Computed values

Calculations on an extra Ni atom in amorphous SiO2 of ordinary density, built by bond switching (charge +1, mean over cells' lowest sites) with r2SCAN meta-GGA (remark: the glass is a bond-switching model) yield a Bader charge of Ni of 0.77 e and a net spin moment of 1 μB.